We ran DFT (LDA) on monoclinic Co6Al5Ga3 (space group Pm, No. 6) (ordered Pm structure with 50% unlike-atom pairs) (remark: doubtful: it includes the strain energy of another functional's geometry) and found that its energy relative to the Pm ordering with 75% unlike pairs is 1.855 meV per atom.